Calculated properties

| formula | space group | experimental value | functional | lowest optical phonon frequency at Γ (imaginary shown as negative) [1/cm] | average ε_∞ | n_∞ (orientational average) | double refraction (n_e − n_o) |
|---|---|---|---|---|---|---|---|
| cubic Y2Si2O7 (YPS) | Fd-3m | Y2Si2O7 (phase not stated): refractive index = 1.744 (at 589 nm, greatest principal value) | DFT (PBEsol) | 74.21 | 4.086 | 2.021 | 0.000 |